| formula | symmetry | functional | remark | E_mix (ref. Zr2PtGe2 and Ta2PtGe2, both C2/m) [meV/atom] |
|---|---|---|---|---|
| Ge4Pt2TaZr3 | Cm | r2SCAN+SOC | doubtful: it includes the strain energy of another functional's geometry | 23.43 |